First-principles data

Formula  Symmetry  Theory  Remark  Excess enthalpy over a mechanical mixture of P$\bar{3}$m1 GdScO$_3$ and P$\bar{3}$m1 ScInO$_3$ [meV atom⁻¹]
GdSc$_2$InO$_6$  P$\bar{3}$m1  DFT (r2SCAN)  doubtful: it includes the strain energy of another functional's geometry  13.85